Computed values

CdHfTeO6 (space group P-31c)
functional: DFT-r2SCAN
tellurium electric field gradient (Vzz): 2.24 ×10²¹ V/m²
Te quadrupolar asymmetry parameter ηQ: 0.00
oxygen electric field gradient (Vzz): 10.3 ×10²¹ V/m²
O quadrupolar asymmetry parameter ηQ: 0.45
magnitude of CQ(O): 6.40 MHz
position of the highest-frequency peak in the oxygen NQR spectrum: 1.85 MHz

TlAg6O8(NO3) (space group Fmm2)
functional: DFT-r2SCAN
thallium electric field gradient (Vzz): -0.69 ×10²¹ V/m²
Tl quadrupolar asymmetry parameter ηQ: 0.14
nitrogen electric field gradient (Vzz): -0.98 ×10²¹ V/m²
N quadrupolar asymmetry parameter ηQ: 0.15
magnitude of CQ(N): 0.482 MHz
position of the highest-frequency peak in the nitrogen NQR spectrum: 0.380 MHz